Relaxed structures from a DFT study of Si on Ga's site at the Ga core of the perfect 60° dislocation in GaP (F-43m)

They can include metastable forms and reference structures, such as a clean host or a free molecule. Learned potentials proposed many of the starting structures, and made any amorphous part.

The defect in the dipole's cell (Ga287P288Si, net moment 1 μB), relaxed in r2SCAN:
576
Lattice="18.2202 -18.9769 -0.8794 21.7806 18.9769 0.4988 0 0 15.4207" pbc="T T T"
P 23.821 -0.417 -0.213
P 22.121 -3.565 0.004
Ga 17.619 -2.768 -0.014
Ga 24.335 -2.753 0.006
P 20.067 -6.721 0.144
Ga 22.284 -5.931 0.125
P 15.469 -3.607 0.068
P 19.853 -16.209 0.188
Ga 15.51 -15.415 0.242
Ga 22.143 -15.411 0.189
P 22.299 -13.037 0.216
Ga 24.572 -12.275 0.235
Ga 17.867 -12.247 0.242
P 17.906 -9.887 0.244
P 24.622 -9.876 0.213
Ga 20.122 -9.087 0.202
P 26.883 -6.641 0.189
Ga 15.634 -5.954 0.202
P 29.182 -3.283 0.167
P 15.651 -13.058 0.3
Ga 26.877 -9.069 0.253
Ga 29.137 -5.751 0.253
P 10.66 -0.658 0.266
Ga 13.523 -9.121 0.358
P 13.468 -6.793 0.36
Ga 11.184 -2.927 0.385
Ga 31.65 -2.652 0.439
P 11.325 -9.897 0.481
Ga 9.106 -6.131 0.588
P 32.359 -0.353 0.638
P 38.892 -0.419 0.629
Ga 34.632 0.412 0.641
P 6.882 -6.782 0.694
P 9.095 -3.843 0.707
Ga 4.982 -2.749 0.842
P 35.072 2.753 0.799
Ga 33.113 6.769 0.921
P 5.521 -0.43 1.034
Ga 7.87 0.298 1.044
Ga 1.175 0.423 1.007
Ga 30.886 3.828 0.964
P 30.88 6.119 1.02
P 8.488 2.631 1.106
Ga 28.665 9.882 1.127
Si 29.088 0.893 1.219
P 28.692 3.085 1.207
Ga 10.91 3.317 1.232
P 10.879 5.775 1.212
Ga 26.485 6.822 1.225
P 13.132 9.084 1.232
P 26.456 9.142 1.229
P 24.33 5.953 1.32
Ga 13.124 6.657 1.283
P 19.873 9.079 1.333
Ga 15.388 9.874 1.302
Ga 22.088 9.886 1.311
P 22.145 12.247 1.335
P 15.45 12.267 1.303
Ga 17.721 13.033 1.347
Ga 24.361 13.068 1.298
P 15.621 2.727 1.414
Ga 17.836 3.542 1.446
Ga 24.461 3.603 1.375
P 17.693 5.914 1.363
Ga 19.91 6.712 1.363
P 17.916 15.403 1.403
P 24.533 15.424 1.373
Ga 20.203 16.214 1.415
P 13.864 -0.512 1.498
P 22.312 2.755 1.467
Ga 16.013 0.369 1.595
P 20.524 -0.421 1.688
P 27.22 -0.247 1.702
Ga 22.69 0.409 1.681
P 18.758 -3.573 1.936
Ga 20.945 -2.768 1.902
P 25.593 -3.473 1.975
Ga 14.347 -2.811 1.977
Ga 27.853 -2.601 2.013
Ga 18.788 -15.403 2.124
Ga 21.195 -12.241 2.144
P 21.246 -9.867 2.132
Ga 23.488 -9.079 2.13
P 16.744 -6.744 2.129
P 23.458 -6.692 2.067
Ga 18.934 -5.933 2.064
Ga 25.696 -5.87 2.091
P 16.541 -16.231 2.157
P 18.953 -13.039 2.163
Ga 14.587 -12.248 2.239
P 27.996 -9.915 2.198
Ga 16.805 -9.096 2.176
P 30.265 -6.615 2.209
P 14.609 -9.907 2.27
Ga 12.371 -6.031 2.304
Ga 32.555 -5.886 2.345
P 12.256 -3.712 2.291
Ga 10.226 -9.157 2.432
P 32.71 -3.5 2.394
Ga 31.238 0.688 2.441
P 10.201 -6.853 2.489
Ga 35.058 -2.757 2.456
Ga 5.843 -5.967 2.646
P 35.581 -0.423 2.582
Ga 37.867 0.403 2.572
P 5.931 -3.63 2.744
Ga 8.143 -2.971 2.675
Ga 34.069 3.624 2.734
P 31.856 2.931 2.841
P 34.16 5.956 2.823
P 2.208 -0.399 2.928
P 8.763 -0.704 2.997
Ga 4.5 0.411 2.959
P 5.011 2.751 2.993
Ga 7.363 3.475 3.029
P 7.465 5.874 3.049
Ga 29.794 6.841 2.982
P 29.771 9.147 3.033
P 27.595 6.092 3.139
Ga 9.749 6.627 3.119
Ga 12.007 9.925 3.139
P 12.171 2.61 3.197
Ga 27.621 3.784 3.17
P 14.302 5.886 3.234
P 16.518 9.078 3.239
P 23.182 9.094 3.233
Ga 25.374 9.92 3.172
P 25.411 12.258 3.212
Ga 12.62 0.239 3.316
P 25.549 2.823 3.329
Ga 14.408 3.494 3.302
P 21.035 5.924 3.297
Ga 16.541 6.695 3.277
Ga 23.224 6.74 3.252
Ga 18.758 9.867 3.26
P 18.824 12.238 3.272
Ga 21.065 13.042 3.272
P 21.26 15.405 3.332
Ga 23.509 16.238 3.316
P 19.001 2.749 3.398
Ga 21.186 3.563 3.379
P 17.192 -0.427 3.571
P 23.881 -0.397 3.632
Ga 19.365 0.394 3.575
Ga 26.017 0.516 3.596
Ga 17.618 -2.768 3.841
P 15.469 -3.607 3.923
P 22.128 -3.556 3.857
Ga 24.343 -2.742 3.862
P 19.853 -16.209 4.043
Ga 22.143 -15.411 4.043
P 20.07 -6.718 3.998
P 26.879 -6.644 4.042
Ga 22.288 -5.926 3.979
P 29.158 -3.289 4.02
Ga 15.488 -15.42 4.089
P 22.298 -13.037 4.071
Ga 24.572 -12.276 4.089
Ga 17.861 -12.249 4.095
P 17.905 -9.887 4.098
P 24.621 -9.877 4.067
Ga 20.121 -9.086 4.056
Ga 26.875 -9.07 4.106
Ga 15.634 -5.954 4.057
Ga 29.129 -5.754 4.102
P 10.661 -0.658 4.122
P 15.643 -13.061 4.153
Ga 13.523 -9.122 4.212
P 13.469 -6.794 4.214
Ga 11.185 -2.928 4.241
P 11.327 -9.9 4.335
Ga 31.593 -2.617 4.298
Ga 9.106 -6.131 4.443
P 32.107 -0.269 4.432
P 6.883 -6.783 4.55
P 38.899 -0.423 4.484
Ga 34.479 0.432 4.471
P 9.096 -3.844 4.562
P 35.038 2.755 4.645
Ga 4.982 -2.75 4.698
Ga 30.896 3.8 4.818
Ga 33.116 6.764 4.775
P 5.52 -0.431 4.889
Ga 7.87 0.297 4.899
Ga 1.178 0.423 4.862
P 30.893 6.098 4.877
P 8.488 2.631 4.962
P 28.74 3.016 5.036
Ga 28.666 9.882 4.984
Ga 10.91 3.317 5.087
P 10.879 5.775 5.067
Ga 13.124 6.658 5.138
Ga 26.489 6.823 5.081
P 13.131 9.084 5.087
P 26.457 9.143 5.086
P 17.694 5.914 5.22
P 24.331 5.957 5.18
Ga 19.911 6.712 5.221
P 19.873 9.079 5.189
Ga 15.387 9.875 5.157
Ga 22.089 9.885 5.169
P 22.145 12.246 5.192
P 15.451 12.268 5.156
Ga 17.722 13.033 5.202
Ga 24.362 13.065 5.158
P 24.533 15.421 5.23
P 15.623 2.727 5.27
P 22.308 2.754 5.325
Ga 17.838 3.542 5.302
Ga 24.45 3.608 5.254
P 17.917 15.401 5.257
Ga 20.203 16.211 5.268
P 13.865 -0.512 5.354
P 20.536 -0.42 5.536
Ga 16.014 0.369 5.453
Ga 22.706 0.408 5.521
P 27.156 -0.338 5.57
P 18.761 -3.571 5.79
P 25.574 -3.51 5.832
Ga 14.347 -2.811 5.832
Ga 20.948 -2.768 5.756
P 23.447 -6.705 5.923
Ga 18.936 -5.931 5.918
Ga 25.683 -5.894 5.948
Ga 27.829 -2.655 5.884
Ga 29.048 0.881 5.868
P 16.528 -16.232 6.004
Ga 18.779 -15.406 5.974
P 18.948 -13.042 6.016
Ga 21.19 -12.245 5.998
P 21.241 -9.873 5.986
Ga 16.808 -9.093 6.031
Ga 23.482 -9.088 5.985
P 16.746 -6.741 5.984
Ga 14.594 -12.241 6.096
P 14.612 -9.901 6.125
P 27.996 -9.914 6.052
P 30.264 -6.612 6.06
P 12.256 -3.713 6.146
Ga 12.372 -6.032 6.159
Ga 32.552 -5.877 6.191
P 32.705 -3.485 6.227
Ga 10.227 -9.16 6.286
P 10.202 -6.856 6.344
Ga 35.052 -2.749 6.301
P 35.533 -0.409 6.385
Ga 37.837 0.404 6.399
Ga 5.844 -5.969 6.502
Ga 8.143 -2.972 6.53
Ga 31.35 0.689 6.502
P 5.931 -3.632 6.6
Ga 34.093 3.642 6.601
P 31.893 2.959 6.716
P 34.171 5.969 6.683
P 2.208 -0.399 6.783
Ga 4.501 0.412 6.814
P 5.01 2.752 6.848
Ga 29.802 6.832 6.832
P 8.762 -0.705 6.852
Ga 7.363 3.475 6.883
P 7.464 5.874 6.903
P 29.773 9.141 6.886
Ga 27.645 3.777 6.979
P 27.603 6.084 6.989
Ga 9.749 6.628 6.973
Ga 12.006 9.927 6.993
Ga 25.379 9.909 7.034
P 12.171 2.61 7.052
P 14.301 5.886 7.088
Ga 16.54 6.695 7.132
Ga 23.228 6.74 7.113
P 16.518 9.078 7.093
P 23.184 9.093 7.092
Ga 18.757 9.867 7.115
P 18.823 12.238 7.127
P 25.413 12.25 7.071
Ga 21.064 13.042 7.127
Ga 12.619 0.239 7.171
P 25.57 2.806 7.179
Ga 14.407 3.494 7.157
Ga 21.189 3.56 7.241
P 21.038 5.921 7.155
P 21.26 15.405 7.187
Ga 23.508 16.24 7.171
P 19.003 2.748 7.256
P 17.201 -0.426 7.426
Ga 19.378 0.394 7.429
P 23.849 -0.415 7.496
Ga 25.977 0.479 7.457
P 22.122 -3.564 7.713
Ga 17.62 -2.767 7.696
Ga 24.338 -2.758 7.719
Ga 22.284 -5.932 7.835
P 15.471 -3.606 7.778
P 19.848 -16.209 7.894
Ga 15.5 -15.418 7.949
Ga 22.139 -15.412 7.896
P 22.296 -13.038 7.925
Ga 24.57 -12.278 7.944
P 24.62 -9.88 7.922
Ga 20.121 -9.088 7.912
P 20.066 -6.721 7.854
P 26.879 -6.649 7.899
Ga 15.635 -5.953 7.912
P 29.166 -3.293 7.881
P 15.648 -13.059 8.009
Ga 17.864 -12.249 7.952
P 17.904 -9.887 7.954
Ga 26.875 -9.074 7.962
Ga 29.132 -5.758 7.96
P 10.661 -0.66 7.976
Ga 13.525 -9.12 8.068
P 13.47 -6.792 8.07
Ga 11.184 -2.929 8.095
P 11.328 -9.898 8.192
Ga 31.625 -2.639 8.158
Ga 9.106 -6.134 8.298
P 38.878 -0.416 8.321
Ga 34.569 0.422 8.349
P 6.883 -6.789 8.405
P 9.095 -3.846 8.417
P 32.271 -0.322 8.366
P 35.058 2.757 8.508
Ga 4.982 -2.749 8.551
Ga 33.117 6.767 8.632
P 5.521 -0.43 8.743
Ga 1.166 0.424 8.708
Ga 30.899 3.806 8.681
P 30.893 6.103 8.737
Ga 7.87 0.298 8.754
P 8.488 2.631 8.816
Ga 28.667 9.874 8.839
P 28.739 3.014 8.885
Ga 10.91 3.318 8.941
P 10.879 5.775 8.921
Ga 26.505 6.79 8.947
P 13.131 9.085 8.941
P 26.464 9.119 8.946
P 24.339 5.947 9.037
Ga 13.124 6.658 8.993
P 19.872 9.078 9.043
Ga 15.386 9.878 9.009
Ga 22.087 9.886 9.023
P 22.145 12.247 9.046
P 15.448 12.272 9.005
Ga 24.36 13.068 9.009
P 15.621 2.726 9.124
Ga 24.475 3.597 9.108
P 17.692 5.913 9.073
Ga 19.909 6.712 9.074
Ga 17.719 13.037 9.053
P 17.912 15.408 9.104
P 24.533 15.424 9.083
Ga 20.199 16.215 9.12
P 13.864 -0.513 9.208
P 22.323 2.751 9.183
Ga 17.835 3.542 9.157
Ga 16.013 0.368 9.305
P 20.538 -0.42 9.399
P 27.163 -0.342 9.428
Ga 22.71 0.404 9.394
P 18.76 -3.571 9.646
Ga 20.947 -2.769 9.613
Ga 29.083 0.855 9.645
P 25.574 -3.514 9.689
Ga 14.347 -2.812 9.687
Ga 27.829 -2.657 9.74
Ga 18.787 -15.404 9.832
P 21.242 -9.873 9.842
Ga 23.482 -9.089 9.84
P 16.745 -6.741 9.84
P 23.447 -6.707 9.778
Ga 18.935 -5.931 9.774
Ga 25.683 -5.897 9.803
P 16.54 -16.23 9.863
P 18.951 -13.041 9.872
Ga 21.192 -12.245 9.854
P 27.995 -9.917 9.908
Ga 16.808 -9.093 9.886
P 30.264 -6.617 9.918
Ga 14.596 -12.24 9.952
P 14.613 -9.901 9.981
Ga 12.371 -6.032 10.014
Ga 32.555 -5.892 10.05
P 12.256 -3.713 10.001
Ga 10.226 -9.162 10.142
P 32.714 -3.505 10.093
P 10.201 -6.857 10.199
Ga 35.062 -2.758 10.162
P 35.585 -0.422 10.264
Ga 37.87 0.404 10.268
Ga 31.371 0.685 10.325
Ga 5.843 -5.968 10.354
Ga 8.143 -2.972 10.384
P 5.931 -3.63 10.454
Ga 34.094 3.642 10.455
P 34.173 5.97 10.539
P 2.204 -0.397 10.63
P 31.895 2.955 10.576
P 8.763 -0.705 10.707
Ga 4.498 0.412 10.665
P 5.009 2.752 10.701
Ga 7.362 3.475 10.738
Ga 29.802 6.829 10.693
P 29.772 9.137 10.744
P 7.463 5.873 10.758
Ga 9.749 6.626 10.829
Ga 12.006 9.923 10.849
P 12.17 2.611 10.907
Ga 27.682 3.711 10.889
P 14.301 5.887 10.943
P 27.619 6.037 10.861
P 16.517 9.079 10.945
P 23.183 9.092 10.943
Ga 25.375 9.916 10.878
P 25.411 12.256 10.921
Ga 12.619 0.239 11.025
P 25.581 2.796 11.046
Ga 14.406 3.494 11.011
P 21.035 5.922 11.007
Ga 16.539 6.696 10.986
Ga 23.226 6.738 10.963
Ga 18.756 9.868 10.968
P 18.822 12.239 10.978
Ga 21.063 13.044 10.98
P 21.259 15.407 11.037
Ga 23.508 16.241 11.023
P 19.001 2.748 11.108
Ga 21.188 3.56 11.09
P 17.193 -0.427 11.279
Ga 19.366 0.394 11.282
Ga 26.026 0.478 11.34
P 23.881 -0.41 11.363
P 15.469 -3.607 11.634
P 22.124 -3.562 11.569
Ga 17.618 -2.768 11.552
Ga 24.341 -2.756 11.577
P 20.067 -6.721 11.71
Ga 22.285 -5.931 11.691
P 29.162 -3.3 11.739
P 19.855 -16.208 11.751
Ga 15.507 -15.416 11.805
Ga 22.143 -15.411 11.753
P 22.298 -13.038 11.781
Ga 24.571 -12.278 11.799
Ga 17.867 -12.248 11.807
P 17.906 -9.887 11.809
P 24.621 -9.88 11.778
Ga 20.122 -9.087 11.767
Ga 26.875 -9.074 11.817
P 26.878 -6.651 11.755
Ga 15.634 -5.954 11.767
Ga 29.13 -5.761 11.816
P 10.66 -0.658 11.832
P 15.65 -13.057 11.865
Ga 13.523 -9.122 11.923
P 13.468 -6.794 11.925
P 11.326 -9.902 12.047
Ga 11.184 -2.928 11.951
Ga 31.614 -2.661 12.013
Ga 9.106 -6.131 12.153
P 38.907 -0.422 12.182
P 32.27 -0.341 12.188
Ga 34.59 0.426 12.205
P 6.882 -6.782 12.258
P 9.095 -3.844 12.272
Ga 4.98 -2.748 12.406
P 35.062 2.761 12.364
Ga 30.889 3.789 12.542
Ga 33.114 6.761 12.489
P 5.517 -0.429 12.597
Ga 7.868 0.298 12.608
Ga 1.183 0.423 12.566
P 30.89 6.089 12.595
P 8.487 2.631 12.671
Ga 28.664 9.882 12.689
P 28.775 2.911 12.819
Ga 10.909 3.317 12.797
P 10.878 5.775 12.777
Ga 13.123 6.657 12.848
Ga 26.49 6.815 12.776
P 13.131 9.084 12.797
P 26.457 9.137 12.788
P 17.692 5.914 12.928
P 24.333 5.948 12.886
Ga 19.909 6.713 12.928
P 19.871 9.08 12.897
Ga 15.387 9.871 12.865
Ga 22.087 9.887 12.876
P 22.143 12.249 12.899
P 15.452 12.263 12.863
Ga 17.723 13.03 12.909
Ga 24.36 13.069 12.863
P 24.531 15.425 12.938
P 15.621 2.727 12.979
P 22.314 2.753 13.032
Ga 17.836 3.543 13.01
Ga 24.464 3.597 12.959
P 17.923 15.399 12.961
Ga 20.208 16.213 12.976
P 13.864 -0.512 13.063
P 20.526 -0.422 13.246
Ga 16.013 0.369 13.161
Ga 22.693 0.405 13.233
P 27.209 -0.334 13.322
P 18.759 -3.572 13.501
P 25.576 -3.512 13.546
Ga 14.347 -2.811 13.543
Ga 20.946 -2.77 13.467
P 23.447 -6.707 13.634
Ga 18.935 -5.932 13.629
Ga 27.83 -2.651 13.6
P 16.544 -16.231 13.719
Ga 18.79 -15.404 13.687
P 18.952 -13.04 13.728
Ga 21.194 -12.244 13.709
P 21.242 -9.873 13.697
Ga 16.809 -9.093 13.742
Ga 23.483 -9.088 13.695
P 16.745 -6.741 13.695
Ga 25.683 -5.895 13.659
Ga 14.6 -12.238 13.807
P 14.613 -9.9 13.836
P 27.996 -9.915 13.764
P 30.266 -6.615 13.774
Ga 12.372 -6.031 13.869
Ga 32.559 -5.897 13.904
P 12.256 -3.712 13.857
P 32.726 -3.513 13.94
Ga 10.226 -9.157 13.995
Ga 35.072 -2.76 14.013
Ga 29.077 0.837 13.977
P 10.201 -6.853 14.054
P 35.607 -0.427 14.113
Ga 37.885 0.402 14.117
Ga 5.842 -5.967 14.21
Ga 8.143 -2.971 14.24
Ga 31.534 0.671 14.171
P 5.93 -3.63 14.309
Ga 34.113 3.647 14.319
P 31.907 2.964 14.435
P 34.175 5.973 14.396
P 2.207 -0.397 14.493
Ga 4.5 0.412 14.525
Ga 29.792 6.845 14.534
P 8.762 -0.704 14.562
P 5.01 2.752 14.559
Ga 7.363 3.475 14.594
P 7.464 5.874 14.614
P 29.771 9.151 14.595
Ga 27.643 3.805 14.671
P 27.591 6.106 14.697
Ga 9.749 6.627 14.685
Ga 12.007 9.925 14.705
Ga 25.375 9.915 14.733
P 12.171 2.61 14.762
P 14.301 5.886 14.799
Ga 16.54 6.695 14.842
Ga 23.225 6.741 14.814
P 16.517 9.078 14.804
P 23.182 9.094 14.797
Ga 18.757 9.867 14.825
P 18.823 12.238 14.837
P 25.411 12.255 14.775
Ga 21.063 13.043 14.837
Ga 12.619 0.239 14.881
P 25.577 2.799 14.886
Ga 14.407 3.494 14.867
Ga 21.186 3.561 14.943
P 21.036 5.923 14.861
P 21.259 15.407 14.898
Ga 23.508 16.241 14.881
P 19 2.749 14.963
P 17.195 -0.427 15.135
Ga 19.369 0.395 15.137
Ga 25.951 0.452 15.154
